Calculated properties

Ta4Au (space group No. 69), -3% equibiaxial strain in (010) by EAM (force field) (remark: doubtful: it relaxed to a cell whose proportions differ from the given one's by over 8%) -> cell volume per atom 18 Å³/atom
La2ScSn2 (space group Immm) by DFT-r2SCAN -> λep 0.252, mean free path of electrons at room temperature 4.852 nm
PdAuAgSn2 (space group No. 156) by DFT-r2SCAN -> cell volume per atom 21 Å³/atom
WVS2Se2 (space group No. 187) by DFT (LDA) (remark: doubtful) -> cell volume per atom 18 Å³/atom
Nb3N (space group No. 187) by HISS -> computed band gap 0.0 eV
InGa2N2As (space group P3m1) by SevenNet-l3i5 (machine-learned potential) -> formation energy from the elements -0.1 eV atom⁻¹
La3NiAg2 (space group No. 123) by DFT-PBEsol -> lowest ω_opt(Γ) (< 0 if imaginary) 29.20 cm^-1
TiNb7 (space group No. 123) by DFT-r2SCAN (remark: without LO-TO splitting) -> highest optical phonon frequency at Γ 221 cm^-1
CsCaP (space group P4/nmm), -1% biaxial strain in the (001) plane by r2SCAN+D4 -> elastic strain energy 1.036 meV/atom, avg. in-plane stress (+ = tension) -0.485 GPa
wurtzite SiGe (space group P63mc) by Tersoff (force field) -> cell volume per atom 21 Å³/atom
CaCu4P2 (space group R-3m) by DFT-PBEsol -> bulk elastic modulus 105 GPa
FePtMnNi5 (space group No. 123) by PBEsol+DMFT -> computed band gap 0.0 eV